DFT results

Sc$_4$BSe$_3$ (Cmmm)
functional: DFT-r2SCAN
heat of formation: -1.6 eV/atom

CaLaGe$_3$ (Fmmm)
functional: DFT-PBEsol
modulus of rigidity: 29 GPa
modulus of elasticity: 74 GPa

Sc3Pd2In3 (P-62m), (10-10) surface
functional: DFT-r2SCAN
surface energy γ: 1.2 J/m^2

Fe$_5$Sn (1 1 1) (Cmmm)
functional: r2SCAN+rVV10
work function φ: 4.1 eV